DFT results

Formula & Space group & Case & Method & Result \\
\hline
Ba2ZrSnO6 & Fm-3m & at 2 GPa & PBEsol & lattice constant a 8.267 Å; density 6.825 g/cm³; mean distance to the nearest neighbour 2.234 Å; shortest distance from Ba to its first shell of neighbours 2.923 Å; longest distance from Ba to its first shell of neighbours 2.923 Å; change in volume -1.214 % \\
tetragonal RuPt2Ni & P4/mmm, No. 123 & - & PBEsol & lattice constant a 3.774 Å; lattice constant c 3.790 Å; density 16.92 g/cm³; mean distance to the nearest neighbour 2.669 Å; shortest distance from Pt to its first shell of neighbours 2.669 Å; longest distance from Pt to its first shell of neighbours 2.674 Å \\
monoclinic CoPt3GeSi3 & Pm, No. 6 & under 2 GPa & PBE & lattice constant a 5.491 Å; lattice constant b 3.547 Å; lattice constant c 5.988 Å; density 11.40 g/cm³; mean distance to the nearest neighbour 2.396 Å; shortest distance from Pt to its first shell of neighbours 2.417 Å \\
monoclinic Ga5AlN4P2 & Cm, No. 8 & (001) plane strained biaxially by -1% & PBE & lattice constant a 12.61 Å; lattice constant b 3.388 Å; lattice constant c 8.226 Å; density 4.852 g/cm³; mean distance to the nearest neighbour 2.025 Å; shortest distance from Ga to its first shell of neighbours 1.949 Å \\
monoclinic MgSiSe3 & Cm, No. 8 & under 1.5 GPa & rVV10 & lattice constant a 14.28 Å; lattice constant b 3.624 Å; lattice constant c 9.331 Å; density 3.986 g/cm³; mean distance to the nearest neighbour 2.419 Å \\
tetragonal Pb2STe & P4/nmm, No. 129 & under 3 GPa & r2SCAN & lattice constant a 4.369 Å; lattice constant c 12.27 Å; density 8.139 g/cm³; mean distance to the nearest neighbour 2.950 Å; shortest distance from S to its first shell of neighbours 2.894 Å; longest distance from S to its first shell of neighbours 3.089 Å \\
In2Ga3AlN6 & Cm & - & PBE & lattice constant a 12.29 Å; lattice constant b 3.307 Å; lattice constant c 7.866 Å; density 5.911 g/cm³; mean distance to the nearest neighbour 1.979 Å; β of the conventional cell 105.0 ° \\
tetragonal Sr2CaHf2O7 & I4mm, No. 107 & under 3 GPa & PBE & lattice constant a 4.094 Å; lattice constant c 20.53 Å; density 6.604 g/cm³; mean distance to the nearest neighbour 2.158 Å; shortest distance from Sr to its first shell of neighbours 2.310 Å; longest distance from Sr to its first shell of neighbours 2.902 Å \\
monoclinic VCrH & Cm, No. 8 & (001) plane strained biaxially by +1.5% & PBE & lattice constant a 4.399 Å; lattice constant b 2.922 Å; lattice constant c 4.313 Å; density 6.277 g/cm³; mean distance to the nearest neighbour 1.775 Å; shortest distance from Cr to its first shell of neighbours 1.749 Å \\
Sn3GeS2Se6 & P-3m1 & -0.8% biaxial strain in the (0001) plane & PBE+D3(BJ) & lattice constant a 3.712 Å; lattice constant c 23.89 Å; density 5.631 g/cm³; mean distance to the nearest neighbour 2.648 Å; shortest distance from Se to its first shell of neighbours 2.605 Å; longest distance from Se to its first shell of neighbours 2.698 Å \\
tetragonal Ba2HfZrN4 & P4mm, No. 99 & - & PBEsol & lattice constant a 4.127 Å; lattice constant c 8.358 Å; density 7.005 g/cm³; mean distance to the nearest neighbour 2.223 Å \\
monoclinic W2GeSi3 & P2/m, No. 10 & - & r2SCAN & lattice constant a 4.562 Å; lattice constant b 4.585 Å; lattice constant c 7.938 Å; density 10.49 g/cm³; mean distance to the nearest neighbour 2.587 Å; β of the conventional cell 90.32 ° \\